O_3≡Si• defect near the SiO2/Si(001) interface (model 4), 3.8 Å into the amorphous SiO2 from interface 1, total charge 0, reaction: Si• + H2 → Si-H + H by r2SCAN + harmonic transition-state theory (remark: one path at one site in one model; only H's modes are counted; no tunnelling; the same calculation in HSE06 missed its lab check) => deuterium kinetic isotope effect (k_H/k_D) on the forward rate constant at 125 °C 4.6, deuterium kinetic isotope effect (k_H/k_D) on the forward rate constant at 400 °C 2.9, k_r,H/k_r,D at 125 °C 2.2, k_r,H/k_r,D at 400 °C 1.7